Relaxed structures from a DFT study of an adatom of Zr on free-standing monolayer 2H-MoSe2

They can include metastable forms and reference structures, such as a clean host or a free molecule. Learned potentials proposed many of the starting structures, and made any amorphous part.

A slab (Mo36Se72Zr, charge +1, net moment 1 μB), relaxed in HSE06:
109
Lattice="19.6876 0 0 -9.8438 17.05 0 0 0 19" pbc="T T F"
Se 3.27 1.896 7.04
Se 6.552 1.896 7.015
Se 9.844 1.894 7
Se 13.136 1.896 7.015
Se 16.417 1.896 7.039
Se 0 1.953 7.042
Se -1.647 4.749 7.025
Se 1.647 4.748 7.025
Se 4.92 4.73 7.009
Se 8.202 4.729 6.997
Se 11.486 4.729 6.997
Se 14.767 4.73 7.009
Se -3.283 7.584 6.995
Se 0 7.583 7.001
Se 3.283 7.584 6.995
Se 6.561 7.568 6.994
Se 9.844 7.566 6.992
Se 13.127 7.568 6.994
Se -4.922 10.418 6.994
Se -1.642 10.427 6.993
Se 1.642 10.427 6.993
Se 4.922 10.418 6.994
Se 8.2 10.403 7.003
Se 11.487 10.403 7.003
Se 9.844 13.223 7.017
Se -6.568 13.251 7.009
Se -3.294 13.271 7.007
Se 0 13.27 6.996
Se 3.294 13.271 7.007
Se 6.568 13.251 7.009
Se -4.944 16.113 7.027
Se -1.646 16.108 7.002
Se 1.647 16.108 7.002
Se 4.945 16.113 7.027
Se -8.248 16.099 7.104
Se 8.249 16.099 7.104
Mo 9.844 5.676 8.646
Mo -4.923 8.525 8.645
Mo -1.642 8.535 8.647
Mo 1.642 8.535 8.647
Mo 4.923 8.525 8.645
Mo 8.202 8.507 8.646
Mo 11.486 8.507 8.646
Mo -3.284 11.367 8.647
Mo 0 11.374 8.644
Mo 3.284 11.367 8.647
Mo 3.293 0.019 8.704
Mo 6.563 0 8.664
Mo 9.844 0.002 8.652
Mo 13.125 0 8.664
Mo 16.396 0.019 8.704
Mo 0 0.143 8.732
Mo 4.92 2.849 8.678
Mo 8.205 2.841 8.654
Mo 11.483 2.841 8.654
Mo 14.768 2.849 8.678
Mo -1.656 2.876 8.703
Mo 1.656 2.876 8.703
Mo -3.293 5.704 8.659
Mo 0 5.703 8.668
Mo 3.293 5.704 8.659
Mo 6.564 5.679 8.65
Mo 13.123 5.679 8.651
Mo 9.844 11.33 8.665
Mo -6.555 11.352 8.656
Mo 6.555 11.352 8.656
Mo 8.214 14.114 8.685
Mo 11.473 14.114 8.686
Mo -4.935 14.21 8.669
Mo -1.641 14.213 8.65
Mo 1.641 14.213 8.65
Mo 4.935 14.209 8.669
Se 3.299 1.913 10.347
Se 6.575 1.897 10.313
Se 9.844 1.893 10.304
Se 13.113 1.897 10.313
Se 16.389 1.913 10.347
Se 8.207 4.735 10.301
Se 11.481 4.735 10.301
Se -1.663 4.799 10.324
Se 1.662 4.799 10.324
Se 4.932 4.754 10.314
Se 14.755 4.754 10.314
Se -3.286 7.6 10.303
Se 0 7.605 10.305
Se 3.286 7.6 10.303
Se 6.562 7.572 10.298
Se 9.844 7.564 10.297
Se 13.126 7.573 10.298
Se -4.914 10.41 10.302
Se -1.639 10.429 10.296
Se 1.639 10.429 10.296
Se 4.914 10.41 10.302
Se 8.193 10.384 10.305
Se 11.495 10.385 10.304
Se -6.544 13.22 10.33
Se 6.544 13.219 10.33
Se 9.844 13.183 10.342
Se -3.277 13.258 10.302
Se 0 13.263 10.299
Se 3.278 13.258 10.302
Se -8.171 16.046 10.333
Se 8.171 16.045 10.334
Se -4.898 16.099 10.327
Se -1.633 16.101 10.306
Se 1.634 16.101 10.306
Se 4.899 16.099 10.327
Se 0 2.069 10.405
Zr 0 0.048 12.008

A slab (Mo36Se72Zr, charge +1, net moment 1 μB), relaxed in HSE06:
109
Lattice="19.6876 0 0 -9.8438 17.05 0 0 0 19" pbc="T T F"
Se 3.277 1.885 7.04
Se 6.556 1.897 7.01
Se 9.834 1.899 6.995
Se 13.109 1.902 7.004
Se 16.373 1.915 7.018
Se -1.653 4.737 7.01
Se 1.638 4.712 7.028
Se 4.917 4.727 7.016
Se 8.195 4.739 6.998
Se 11.474 4.743 6.994
Se 14.752 4.748 7.004
Se -3.283 7.579 6.995
Se 0.001 7.563 7.008
Se 3.282 7.571 7.003
Se 6.561 7.579 7
Se 9.838 7.583 6.997
Se 13.117 7.584 6.995
Se -4.918 10.416 6.996
Se -1.636 10.415 6.994
Se 1.647 10.416 6.996
Se 4.928 10.423 7.002
Se 8.209 10.429 7.015
Se 11.48 10.424 7.008
Se -6.555 13.25 7.025
Se -3.278 13.26 7.002
Se 0.006 13.26 6.994
Se 3.295 13.268 7.007
Se 6.582 13.277 7.025
Se 9.85 13.27 7.038
Se -8.151 16.075 7.042
Se -4.908 16.103 7.026
Se -1.635 16.102 6.996
Se 1.638 16.105 6.995
Se 4.915 16.114 7.009
Se -0.027 1.858 7.105
Se 8.222 16.146 7.104
Mo 9.844 0.002 8.647
Mo 11.468 2.85 8.648
Mo 9.836 5.688 8.647
Mo 13.11 5.694 8.647
Mo -4.923 8.525 8.646
Mo -1.642 8.524 8.648
Mo -3.275 11.361 8.648
Mo 0.005 11.364 8.645
Mo -1.632 14.206 8.648
Mo 1.641 14.211 8.648
Mo 6.585 0.001 8.661
Mo 13.108 0.001 8.657
Mo 16.328 0.058 8.686
Mo 1.662 2.842 8.704
Mo 4.926 2.837 8.678
Mo 8.2 2.847 8.652
Mo 14.734 2.861 8.666
Mo 17.959 2.881 8.687
Mo -3.291 5.698 8.657
Mo -0.006 5.673 8.67
Mo 3.281 5.685 8.665
Mo 6.562 5.686 8.654
Mo 1.643 8.523 8.651
Mo 4.923 8.525 8.651
Mo 8.201 8.525 8.653
Mo 11.479 8.526 8.651
Mo -6.552 11.347 8.66
Mo 3.285 11.366 8.65
Mo 6.561 11.367 8.663
Mo 9.85 11.366 8.677
Mo -8.182 14.178 8.702
Mo -4.906 14.2 8.669
Mo 4.929 14.22 8.669
Mo 8.214 14.189 8.702
Mo -9.719 16.98 8.734
Mo -6.525 17.048 8.703
Se 3.305 1.901 10.348
Se 6.582 1.896 10.315
Se 9.838 1.897 10.299
Se 13.089 1.903 10.306
Se 16.338 1.934 10.343
Se -0.034 1.953 10.335
Se 4.93 4.747 10.313
Se 8.203 4.741 10.302
Se 11.472 4.744 10.298
Se -1.668 4.775 10.331
Se 1.648 4.759 10.327
Se 14.74 4.764 10.306
Se -3.286 7.59 10.303
Se -0.001 7.583 10.303
Se 3.283 7.586 10.306
Se 6.561 7.58 10.304
Se 9.84 7.577 10.301
Se 13.12 7.583 10.299
Se -4.906 10.406 10.304
Se -1.633 10.417 10.297
Se 1.642 10.419 10.299
Se 4.917 10.415 10.305
Se 8.198 10.409 10.312
Se 11.493 10.403 10.314
Se -6.52 13.212 10.324
Se -3.258 13.248 10.306
Se 6.547 13.244 10.326
Se 9.85 13.238 10.347
Se 0.007 13.256 10.297
Se 3.277 13.26 10.302
Se -4.857 16.091 10.325
Se -1.62 16.097 10.304
Se 1.628 16.102 10.303
Se 4.875 16.107 10.33
Se 8.136 16.104 10.331
Se -8.053 16.017 10.404
Zr -9.806 17.027 12.006

A slab (Mo36Se72Zr, net moment 4 μB), relaxed in HSE06:
109
Lattice="19.6876 0 0 -9.8438 17.05 0 0 0 19" pbc="T T F"
Se 3.286 1.892 7.016
Se 6.562 1.895 7
Se 9.847 1.895 6.991
Se 13.134 1.895 7.006
Se 16.41 1.893 7.034
Se -1.64 4.722 7.022
Se 1.639 4.731 7.009
Se 4.922 4.733 6.995
Se 8.205 4.735 6.986
Se 11.489 4.734 6.991
Se 14.77 4.729 7.006
Se -3.281 7.576 6.993
Se -0.003 7.572 6.997
Se 3.279 7.578 6.986
Se 6.563 7.577 6.984
Se 9.846 7.576 6.986
Se 13.127 7.575 6.991
Se -4.923 10.421 6.993
Se -1.644 10.421 6.991
Se 1.638 10.421 6.988
Se 4.92 10.421 6.986
Se 8.205 10.42 6.994
Se 11.484 10.42 6.999
Se -6.573 13.266 7.015
Se -3.292 13.267 7.002
Se -0.002 13.264 6.991
Se 3.286 13.267 6.997
Se 6.566 13.265 7.008
Se 9.848 13.257 7.015
Se -4.933 16.109 7.016
Se -1.642 16.104 6.993
Se 1.643 16.104 6.993
Se 4.936 16.111 7.023
Se 0.001 1.871 7.086
Se -8.237 16.121 7.096
Se 8.224 16.113 7.086
Mo 9.844 0 8.642
Mo 8.208 2.844 8.641
Mo 11.483 2.843 8.645
Mo 3.287 5.693 8.645
Mo 6.567 5.685 8.637
Mo 9.845 5.683 8.637
Mo 13.123 5.684 8.645
Mo -4.922 8.526 8.642
Mo -1.642 8.529 8.643
Mo 1.64 8.528 8.639
Mo 4.921 8.525 8.634
Mo 8.203 8.52 8.636
Mo 11.485 8.52 8.641
Mo -3.283 11.367 8.644
Mo -0.002 11.368 8.639
Mo 3.278 11.366 8.639
Mo 6.556 11.356 8.644
Mo -1.641 14.21 8.644
Mo 1.637 14.209 8.643
Mo 3.31 0.034 8.685
Mo 6.572 0 8.651
Mo 13.114 0 8.654
Mo 16.387 0.022 8.697
Mo 4.93 2.848 8.658
Mo 14.762 2.845 8.671
Mo 1.68 2.86 8.679
Mo 18.019 2.851 8.697
Mo -3.285 5.694 8.654
Mo 0.001 5.69 8.663
Mo -6.558 11.359 8.651
Mo 9.842 11.355 8.657
Mo -4.925 14.21 8.664
Mo 4.918 14.205 8.663
Mo 8.207 14.164 8.677
Mo 11.47 14.164 8.685
Mo 19.661 0.014 8.766
Se 3.311 1.918 10.338
Se 6.579 1.9 10.299
Se 9.843 1.895 10.292
Se 13.109 1.896 10.305
Se 8.206 4.74 10.288
Se 11.481 4.739 10.292
Se -1.653 4.774 10.318
Se 1.659 4.772 10.313
Se 4.933 4.751 10.295
Se 14.757 4.75 10.305
Se -3.283 7.59 10.297
Se 0.001 7.593 10.298
Se 3.284 7.588 10.289
Se 6.562 7.578 10.285
Se 9.842 7.574 10.288
Se 13.124 7.578 10.292
Se -4.916 10.413 10.297
Se -1.639 10.422 10.292
Se 1.638 10.421 10.289
Se 4.914 10.411 10.289
Se 8.195 10.402 10.295
Se 11.488 10.403 10.298
Se -6.548 13.232 10.316
Se 6.541 13.227 10.312
Se 9.838 13.221 10.337
Se -3.275 13.258 10.299
Se -0.001 13.259 10.292
Se 3.27 13.253 10.298
Se -8.146 16.068 10.346
Se -4.891 16.105 10.316
Se -1.632 16.102 10.297
Se 1.63 16.099 10.298
Se 4.885 16.096 10.318
Se 16.382 1.91 10.352
Se 8.086 16.014 10.449
Se 0.017 2.044 10.454
Zr 19.661 0.015 12.016

A slab (Mo36Se72Zr), relaxed in HSE06:
109
Lattice="19.6876 0 0 -9.8438 17.05 0 0 0 19" pbc="T T F"
Se 3.269 1.887 7.243
Se 6.557 1.888 7.193
Se 9.847 1.888 7.193
Se 13.135 1.887 7.24
Se 1.628 4.73 7.243
Se 4.915 4.733 7.188
Se 8.202 4.733 7.173
Se 11.49 4.733 7.187
Se 14.778 4.731 7.241
Se -3.275 7.558 7.22
Se -0.007 7.558 7.221
Se 3.272 7.577 7.193
Se 6.559 7.58 7.173
Se 9.847 7.58 7.173
Se 13.133 7.578 7.192
Se -4.921 10.421 7.2
Se -1.641 10.413 7.206
Se 1.638 10.421 7.201
Se 4.917 10.427 7.193
Se 8.203 10.426 7.187
Se 11.488 10.427 7.192
Se -6.577 13.278 7.22
Se -3.288 13.265 7.206
Se 0.005 13.265 7.206
Se 3.294 13.277 7.22
Se 6.561 13.274 7.241
Se 9.844 13.275 7.241
Se -4.943 16.107 7.221
Se -1.642 16.101 7.201
Se 1.66 16.107 7.22
Se -1.64 4.663 7.324
Se -8.266 16.141 7.324
Se 4.985 16.14 7.323
Se -0.009 1.89 7.362
Se 16.412 1.892 7.356
Se 8.203 16.11 7.357
Mo 8.202 2.842 8.832
Mo 6.565 5.686 8.825
Mo 9.84 5.685 8.824
Mo 4.921 8.525 8.832
Mo 8.203 8.521 8.824
Mo 11.484 8.525 8.831
Mo 3.301 0.007 8.905
Mo 13.104 0.006 8.903
Mo 11.467 2.85 8.854
Mo 1.693 2.873 8.928
Mo 4.938 2.85 8.855
Mo 14.71 2.872 8.925
Mo 0.015 5.698 8.905
Mo 3.296 5.694 8.855
Mo 13.109 5.694 8.854
Mo 16.391 5.698 8.903
Mo -4.921 8.528 8.853
Mo -1.641 8.525 8.867
Mo 1.638 8.528 8.854
Mo 6.56 11.348 8.854
Mo 9.845 11.349 8.854
Mo -6.56 11.367 8.853
Mo -3.282 11.367 8.852
Mo -0.001 11.367 8.852
Mo 3.277 11.367 8.853
Mo 8.201 14.146 8.926
Mo -4.923 14.209 8.867
Mo -1.641 14.208 8.852
Mo 1.64 14.209 8.866
Mo 4.917 14.188 8.903
Mo 11.489 14.189 8.904
Mo -3.28 17.047 8.854
Mo -0.002 17.047 8.853
Mo 16.465 0.035 9.008
Mo 19.628 0.03 9.011
Mo 18.043 2.776 9.01
Se 3.361 1.903 10.547
Se 6.582 1.899 10.495
Se 9.823 1.899 10.494
Se 13.044 1.902 10.545
Se 8.203 4.741 10.475
Se 1.688 4.802 10.547
Se 4.948 4.752 10.495
Se 11.458 4.751 10.494
Se 14.718 4.801 10.545
Se -3.288 7.607 10.528
Se 0.005 7.608 10.529
Se 3.295 7.593 10.495
Se 6.567 7.576 10.475
Se 9.839 7.576 10.474
Se 13.111 7.593 10.494
Se -4.921 10.42 10.502
Se -1.641 10.427 10.505
Se 1.638 10.421 10.503
Se 4.915 10.4 10.495
Se 8.203 10.39 10.494
Se 11.49 10.4 10.494
Se -6.541 13.242 10.529
Se 3.259 13.242 10.528
Se 6.528 13.188 10.546
Se 9.876 13.188 10.545
Se -3.276 13.257 10.505
Se -0.007 13.258 10.505
Se -4.894 16.093 10.529
Se -1.641 16.101 10.503
Se 1.612 16.093 10.528
Se -1.642 4.769 10.563
Se -8.176 16.086 10.563
Se 4.894 16.087 10.56
Se 0.242 2.035 10.793
Se 16.169 2.032 10.781
Se 8.204 15.829 10.782
Zr 18.05 0.949 11.827

A slab (Mo36Se72Zr, net moment 2 μB), relaxed in HSE06:
109
Lattice="19.6876 0 0 -9.8438 17.05 0 0 0 19" pbc="T T F"
Se 3.276 1.881 6.998
Se 6.555 1.893 6.97
Se 9.835 1.896 6.957
Se 13.111 1.898 6.967
Se 16.377 1.911 6.981
Se -1.65 4.737 6.973
Se 1.634 4.709 6.988
Se 4.915 4.728 6.973
Se 8.195 4.738 6.958
Se 11.475 4.741 6.956
Se 14.755 4.746 6.967
Se -3.282 7.581 6.959
Se 0.001 7.564 6.972
Se 3.28 7.572 6.963
Se 6.56 7.579 6.961
Se 9.838 7.584 6.958
Se 13.119 7.585 6.958
Se -4.917 10.419 6.96
Se -1.635 10.415 6.959
Se 1.646 10.416 6.961
Se 4.927 10.423 6.964
Se 8.207 10.43 6.973
Se 11.481 10.427 6.97
Se -6.556 13.256 6.987
Se -3.277 13.259 6.966
Se 0.006 13.258 6.959
Se 3.294 13.267 6.972
Se 6.583 13.28 6.988
Se 9.853 13.273 6.998
Se -8.17 16.084 7.01
Se -4.914 16.1 6.987
Se -1.638 16.099 6.96
Se 1.638 16.102 6.959
Se 4.916 16.111 6.973
Se -0.027 1.843 7.077
Se 8.234 16.152 7.077
Mo 9.842 -0.001 8.609
Mo 4.925 2.839 8.633
Mo 8.199 2.845 8.611
Mo 11.468 2.848 8.609
Mo 14.737 2.858 8.626
Mo -3.288 5.7 8.619
Mo -0.006 5.675 8.632
Mo 3.28 5.685 8.622
Mo 6.56 5.685 8.613
Mo 9.836 5.688 8.607
Mo 13.111 5.694 8.609
Mo -4.922 8.527 8.609
Mo -1.641 8.525 8.612
Mo 1.643 8.523 8.613
Mo 4.921 8.525 8.612
Mo 8.2 8.526 8.613
Mo 11.48 8.527 8.611
Mo -6.551 11.351 8.621
Mo -3.273 11.362 8.612
Mo 0.005 11.364 8.609
Mo 3.284 11.365 8.613
Mo 6.56 11.367 8.622
Mo 9.848 11.366 8.633
Mo -4.904 14.198 8.632
Mo -1.632 14.204 8.612
Mo 1.64 14.209 8.612
Mo 4.926 14.218 8.632
Mo -3.262 17.048 8.621
Mo 3.263 17.047 8.619
Mo 16.325 0.059 8.652
Mo 1.667 2.836 8.658
Mo 17.956 2.882 8.652
Mo -8.181 14.184 8.66
Mo 8.221 14.188 8.658
Mo -9.717 16.977 8.732
Mo -6.53 17.043 8.66
Se 3.307 1.897 10.31
Se 6.576 1.895 10.271
Se 9.837 1.896 10.259
Se 13.093 1.902 10.266
Se 16.343 1.931 10.31
Se -0.033 1.956 10.299
Se 4.927 4.744 10.271
Se 8.202 4.739 10.26
Se 11.473 4.743 10.258
Se -1.666 4.775 10.294
Se 1.649 4.751 10.284
Se 14.743 4.76 10.266
Se -3.286 7.59 10.265
Se 0 7.583 10.265
Se 3.283 7.583 10.266
Se 6.561 7.579 10.262
Se 9.84 7.577 10.26
Se 13.12 7.583 10.259
Se -4.909 10.409 10.265
Se -1.633 10.417 10.261
Se 1.643 10.418 10.262
Se 4.918 10.415 10.266
Se 8.199 10.411 10.271
Se 11.491 10.407 10.271
Se -6.523 13.219 10.287
Se -3.259 13.248 10.27
Se 6.553 13.247 10.284
Se 9.855 13.238 10.31
Se 0.006 13.256 10.261
Se 3.277 13.258 10.265
Se -4.866 16.089 10.287
Se -1.625 16.096 10.265
Se 1.627 16.101 10.265
Se 4.875 16.105 10.295
Se 8.133 16.101 10.298
Se -8.054 16.017 10.433
Zr 19.657 0.017 12.044

A slab (Mo36Se72Zr, net moment 2 μB), relaxed in HSE06:
109
Lattice="19.6876 0 0 -9.8438 17.05 0 0 0 19" pbc="T T F"
Se 3.309 1.913 6.98
Se 6.577 1.899 6.967
Se 9.852 1.896 6.957
Se 13.132 1.894 6.97
Se 16.41 1.881 6.997
Se -1.636 4.709 6.988
Se 1.649 4.736 6.973
Se 4.932 4.747 6.968
Se 8.212 4.742 6.956
Se 11.491 4.739 6.958
Se 14.772 4.728 6.973
Se -3.281 7.572 6.964
Se -0.002 7.564 6.972
Se 3.281 7.581 6.959
Se 6.567 7.585 6.958
Se 9.848 7.584 6.959
Se 13.126 7.58 6.961
Se -4.927 10.424 6.963
Se -1.647 10.416 6.96
Se 1.634 10.415 6.959
Se 4.916 10.419 6.96
Se 8.205 10.427 6.97
Se 11.48 10.431 6.973
Se -6.584 13.281 6.987
Se -3.294 13.267 6.971
Se -0.007 13.258 6.959
Se 3.276 13.259 6.966
Se 6.555 13.256 6.986
Se 9.833 13.273 6.997
Se -4.915 16.111 6.97
Se -1.638 16.102 6.958
Se 1.637 16.099 6.959
Se 4.912 16.1 6.986
Se 8.168 16.084 7.008
Se 0.025 1.844 7.075
Se -8.234 16.153 7.076
Mo 9.845 0 8.608
Mo 8.219 2.849 8.608
Mo 11.487 2.845 8.611
Mo 14.761 2.839 8.632
Mo 4.95 2.858 8.625
Mo -3.281 5.685 8.622
Mo 0.005 5.674 8.632
Mo 3.287 5.7 8.619
Mo 6.576 5.695 8.609
Mo 9.85 5.688 8.607
Mo 13.127 5.686 8.613
Mo -4.922 8.526 8.612
Mo -1.644 8.524 8.613
Mo 1.64 8.525 8.612
Mo 4.921 8.527 8.609
Mo 8.207 8.528 8.611
Mo 11.487 8.527 8.613
Mo -6.561 11.368 8.621
Mo -3.284 11.365 8.613
Mo -0.006 11.364 8.609
Mo 3.272 11.362 8.612
Mo 6.55 11.352 8.621
Mo 9.839 11.367 8.633
Mo -4.927 14.219 8.631
Mo -1.641 14.209 8.612
Mo 1.631 14.204 8.612
Mo 4.903 14.198 8.632
Mo -3.264 17.047 8.618
Mo 3.261 17.048 8.62
Mo 3.365 0.059 8.65
Mo 18.019 2.835 8.657
Mo 1.73 2.881 8.652
Mo 8.179 14.185 8.66
Mo 11.465 14.189 8.657
Mo 6.528 17.043 8.658
Mo 9.714 16.978 8.729
Se 3.344 1.931 10.309
Se 6.595 1.902 10.265
Se 9.85 1.896 10.259
Se 13.11 1.896 10.271
Se 16.379 1.896 10.309
Se 0.031 1.954 10.296
Se 8.214 4.743 10.258
Se 11.485 4.74 10.26
Se 14.76 4.744 10.271
Se -1.65 4.75 10.283
Se 1.665 4.774 10.294
Se 4.944 4.76 10.265
Se -3.284 7.583 10.266
Se -0.001 7.582 10.265
Se 3.285 7.59 10.265
Se 6.567 7.583 10.26
Se 9.847 7.578 10.26
Se 13.126 7.58 10.262
Se -4.919 10.416 10.265
Se -1.643 10.418 10.262
Se 1.632 10.417 10.261
Se 4.908 10.409 10.266
Se 8.196 10.408 10.271
Se 11.488 10.412 10.271
Se -6.554 13.248 10.283
Se 3.258 13.249 10.27
Se 6.522 13.22 10.287
Se 9.832 13.239 10.309
Se -3.278 13.259 10.265
Se -0.007 13.256 10.261
Se -8.134 16.104 10.292
Se -4.875 16.105 10.294
Se -1.628 16.101 10.264
Se 1.624 16.097 10.265
Se 4.865 16.089 10.287
Se 8.054 16.018 10.432
Zr 0.036 0.014 12.044

A slab (Mo36Se72Zr, charge -1, net moment 5 μB), relaxed in r2SCAN+rVV10:
109
Lattice="19.822 0 0 -9.911 17.1663 0 0 0 19" pbc="T T F"
Se 3.303 1.905 7.013
Se 6.602 1.906 6.996
Se 9.912 1.906 6.987
Se 13.223 1.906 6.997
Se 16.521 1.906 7.013
Se -1.649 4.759 7.01
Se 1.65 4.759 7.01
Se 4.951 4.762 6.997
Se 8.258 4.767 6.985
Se 11.566 4.768 6.985
Se 14.871 4.764 6.996
Se -3.301 7.63 6.99
Se -0.001 7.622 6.998
Se 3.3 7.628 6.99
Se 6.605 7.629 6.987
Se 9.911 7.631 6.985
Se 13.216 7.631 6.987
Se -4.954 10.493 6.99
Se -1.651 10.491 6.991
Se 1.651 10.49 6.991
Se 4.953 10.492 6.991
Se 8.261 10.496 6.996
Se 11.56 10.497 6.997
Se -6.613 13.357 7.01
Se -3.308 13.355 6.998
Se 0.001 13.351 6.991
Se 3.31 13.355 6.998
Se 6.613 13.357 7.01
Se 9.911 13.353 7.014
Se -4.962 16.214 7.01
Se -1.651 16.21 6.99
Se 1.654 16.211 6.99
Se 4.965 16.215 7.01
Se 0.001 1.885 7.08
Se -8.277 16.222 7.081
Se 8.278 16.223 7.08
Mo 9.912 -0.002 8.645
Mo 8.263 2.862 8.644
Mo 11.562 2.862 8.644
Mo 6.609 5.723 8.644
Mo 9.911 5.722 8.64
Mo 13.213 5.724 8.644
Mo -4.954 8.584 8.645
Mo -1.652 8.586 8.649
Mo 1.651 8.585 8.649
Mo 4.953 8.583 8.645
Mo 8.258 8.58 8.644
Mo 11.563 8.581 8.644
Mo -3.301 11.443 8.649
Mo 0 11.444 8.647
Mo 3.3 11.443 8.649
Mo -1.648 14.303 8.649
Mo 1.65 14.304 8.649
Mo 0.001 0.001 8.742
Mo 3.331 0.022 8.683
Mo 16.492 0.022 8.683
Mo 1.686 2.871 8.683
Mo 4.959 2.862 8.663
Mo 14.866 2.863 8.663
Mo 18.138 2.87 8.684
Mo -3.306 5.731 8.653
Mo 0 5.725 8.667
Mo 3.306 5.73 8.654
Mo -6.601 11.438 8.654
Mo 6.6 11.436 8.653
Mo 9.91 11.44 8.663
Mo -4.952 14.302 8.667
Mo 4.952 14.304 8.668
Mo 8.266 14.271 8.684
Mo 11.557 14.27 8.684
Mo -3.293 17.163 8.653
Mo 3.295 17.164 8.654
Se 6.62 1.909 10.309
Se 9.912 1.908 10.3
Se 13.205 1.91 10.309
Se -1.666 4.794 10.326
Se 1.665 4.794 10.326
Se 4.963 4.776 10.309
Se 8.262 4.77 10.299
Se 11.561 4.77 10.298
Se 14.86 4.778 10.309
Se -3.306 7.638 10.307
Se -0.001 7.638 10.311
Se 3.305 7.637 10.307
Se 6.607 7.628 10.3
Se 9.911 7.626 10.298
Se 13.214 7.63 10.3
Se -4.949 10.485 10.307
Se -1.65 10.491 10.306
Se 1.649 10.491 10.306
Se 4.948 10.484 10.307
Se 8.254 10.478 10.31
Se 11.566 10.48 10.309
Se -6.59 13.326 10.327
Se -3.294 13.346 10.312
Se 0.001 13.349 10.306
Se 3.295 13.346 10.312
Se 6.591 13.325 10.326
Se -4.924 16.211 10.326
Se -1.642 16.21 10.307
Se 1.645 16.21 10.308
Se 4.926 16.211 10.326
Se 3.325 1.918 10.351
Se 16.499 1.918 10.352
Se 9.911 13.327 10.351
Se 0.001 2.029 10.465
Se -8.153 16.152 10.462
Se 8.155 16.151 10.463
Zr 0.001 -0.001 12.015

A slab (Mo36Se72Zr, charge -1, net moment 1 μB), relaxed in r2SCAN+rVV10:
109
Lattice="19.822 0 0 -9.911 17.1663 0 0 0 19" pbc="T T F"
Se 6.58 1.912 7.349
Se 9.899 1.91 7.279
Se 13.23 1.901 7.271
Se 16.566 1.879 7.348
Se -1.637 4.812 7.286
Se 8.25 4.767 7.305
Se 11.56 4.769 7.272
Se 14.879 4.757 7.27
Se 0.016 7.636 7.29
Se 3.317 7.623 7.314
Se 6.614 7.625 7.319
Se 9.907 7.636 7.304
Se 13.206 7.637 7.277
Se -3.304 7.655 7.258
Se -4.97 10.514 7.29
Se -1.657 10.504 7.271
Se 1.656 10.488 7.281
Se 4.968 10.483 7.315
Se 11.545 10.51 7.347
Se 3.306 13.335 7.291
Se -3.339 13.372 7.322
Se -0.014 13.35 7.272
Se -1.68 16.213 7.292
Se 1.63 16.2 7.26
Se 4.926 16.178 7.288
Se 0.061 1.997 7.405
Se 4.952 4.742 7.359
Se 1.68 4.766 7.368
Se 8.28 10.506 7.358
Se 6.624 13.328 7.369
Se -6.66 13.403 7.442
Se 8.214 16.115 7.407
Se -5.028 16.232 7.444
Se 3.289 1.852 7.491
Se 9.952 13.39 7.489
Se -8.443 16.318 7.832
Mo 11.569 2.856 8.923
Mo 14.87 2.859 8.94
Mo 9.917 5.718 8.946
Mo 13.222 5.718 8.922
Mo -3.312 5.764 8.924
Mo -4.952 8.589 8.927
Mo -1.651 8.6 8.927
Mo -3.297 11.442 8.949
Mo -0.002 11.445 8.93
Mo -1.647 14.301 8.95
Mo 1.638 14.296 8.929
Mo -0.004 17.159 8.929
Mo 3.264 17.152 8.925
Mo 6.643 0 9.001
Mo 8.271 2.863 8.964
Mo -1.623 2.978 8.992
Mo 6.618 5.724 8.981
Mo -0.001 5.764 8.977
Mo 3.318 5.752 9.006
Mo 1.655 8.599 8.952
Mo 4.958 8.581 8.972
Mo 8.263 8.572 8.981
Mo 11.567 8.57 8.963
Mo -6.589 11.412 8.999
Mo 3.292 11.434 8.953
Mo 6.589 11.416 9.006
Mo 4.92 14.286 8.979
Mo 6.522 17.083 8.993
Mo 19.363 0.268 9.129
Mo 1.707 2.944 9.105
Mo 4.976 2.867 9.059
Mo 9.916 11.421 9.058
Mo 8.217 14.214 9.105
Mo -4.928 14.289 9.058
Mo 3.378 0.004 9.226
Mo 11.596 14.236 9.224
Se 9.938 1.9 10.591
Se 13.213 1.903 10.58
Se 16.511 1.912 10.604
Se 8.286 4.768 10.619
Se 11.581 4.758 10.583
Se 14.87 4.772 10.579
Se -1.696 4.879 10.63
Se 6.611 7.627 10.634
Se 9.925 7.606 10.619
Se 13.235 7.609 10.589
Se -3.307 7.655 10.585
Se -0.01 7.676 10.609
Se 3.302 7.669 10.636
Se -4.918 10.451 10.616
Se -1.642 10.49 10.593
Se 1.636 10.5 10.605
Se 4.921 10.472 10.636
Se -3.243 13.316 10.643
Se 0.005 13.343 10.594
Se 3.259 13.336 10.611
Se -1.6 16.199 10.618
Se 1.629 16.202 10.587
Se 4.84 16.196 10.631
Se 6.669 1.912 10.664
Se 4.983 4.808 10.67
Se 1.665 4.895 10.692
Se 8.239 10.446 10.669
Se 11.59 10.433 10.663
Se -6.495 13.205 10.737
Se 6.506 13.276 10.693
Se -4.775 16.187 10.738
Se 3.356 1.968 10.786
Se -0.019 2.246 10.85
Se 9.886 13.273 10.784
Se 7.964 16.06 10.851
Se -7.666 15.866 11.249
Zr -9.733 17.069 11.742
